Simulation summary

* the reaction N2H4* → 2 NH2* on Rh(111) precovered with 6.0 Cl per nm², 1.01 nm² cell: RPBE//rev-vdW-DF2 (remark: the barrier may be too low, as DFT didn't follow the whole path; any barrier to entering the layer is left out) transition-state energy relative to the gas-phase reactant 0.05 eV